Simulation summary

N₃Y₂Zr₂ (C2/m), (001) face, film thickness 11.1 Å
functional: LDA
average DOS within approximately ±0.2 eV of the Fermi level: 0.704 states/eV per atom

BaIn₂Ir₄Sn₄ (I4̄2m), (100) face, film thickness 10.6 Å
functional: PBEsol
specific surface energy: 1.74 J/m^2

Cr3MnO8 (Cm)
functional: HSE06
calculated band gap Eg: 0.68 eV

Co₅Fe₂Ge (Pbam), point defect Sb(Ge), on 1 of 4 sublattice sites
functional: SevenNet-0 (machine-learned potential)
remark: doubtful: it relaxed to a cell whose proportions differ from the given one's by over 8%
ΔE_sub: 0.80 eV

monoclinic InO₄V (C2/m), point defect Au(In) (site 1 of 2), on 1 of 4 sublattice sites
functional: r2SCAN+D3(BJ)
ΔE_sub: 6.11 eV

Cd4SiSe6 (Cc), In substituting for Si, 1 in 4
functional: r2SCAN
ΔE_sub: 1.54 eV

Ce₄O₃S₅ (P4̄3m)
functional: PBEsol
hole effective mass (harmonic mean over directions): 0.952 m_e
highest Γ-point phonon frequency of the simulation cell: 351.4 cm^-1

AsYZr (P4/nmm), (100) face, film thickness 10.2 Å
functional: PBEsol
calculated band gap Eg: 0.00 eV

Al₂CTa₃ (P4₁32), point defect Tl(Al), on 1 of 16 sublattice sites
functional: r2SCAN
calculated HOMO-LUMO gap: 0.000 eV

CoNiPt2Se8 (P1)
functional: PBEsol
average DOS within approximately ±0.4 eV of the Fermi level: 0.351 states/eV per atom

Y2Se3 (Fddd), (001) surface, 12.1 Å film
functional: PET-MAD-S 1.6 (machine-learned potential)
specific surface energy: 0.55 J/m^2

TiSnSSe3, neutral Se vacancy (site 5 of 6) in a sheet, 36-atom cell
functional: MS-PBEl
average DOS within approximately ±0.4 eV of the Fermi level: 0.182 states/eV per atom

ordered Sc₂CS₀.₅Se₀.₅ (P6̄m2)
functional: r2SCAN
average DOS within approximately ±0.4 eV of the Fermi level: 0.066 states/eV per atom

ordered SnS₀.₅Se₀.₅ (Pmc2₁), free-standing 2D crystal, 1L
functional: r2SCAN+rVV10
electron affinity (EA): 3.22 eV

BaRuPtO6 (P312)
functional: r2SCAN
total magnetic moment per atom: 0.22 μB per atom

Co₂GeSiW (Cmcm)
functional: r2SCAN
average distance between Ge and its 5 nearest neighbours: 2.274 Å

CSe₃Ta₃, free-standing 2D crystal
functional: r2SCAN+D3(BJ)
vacuum work function: 4.78 eV

AlGa2Se3 (P-1)
functional: HSE06+D3(BJ)
formation energy: -0.71 eV atom⁻¹

Ta5MoN6 (P-6), neutral Ta vacancy (site 1 of 4), 36-atom cell
functional: r2SCAN
average outward breathing displacement of the defect's nearest neighbours: 0.022 Å
largest host-atom relaxation distance: 0.050 Å

Sr₄Zn (Pm3̄m)
functional: N12
average DOS within approximately ±0.4 eV of the Fermi level: 1.293 states/eV per atom

BrPoSb (P3m1)
functional: TASK
hole effective mass (harmonic mean over directions): 0.259 m_e

AlCrF₆ (R3̄), (112̄0) face, film thickness 7.4 Å
functional: SevenNet-0 (machine-learned potential)
specific surface energy: 0.82 J/m^2

Ga₂GeTe (I4̄2d), (110) face, film thickness 16.8 Å
functional: r2SCAN+rVV10
ionization potential (IP): 4.80 eV

AlMgNi₂ (Fm3̄m), (110) face, film thickness 4.1 Å
functional: mBEEF
calculated band gap Eg: 0.00 eV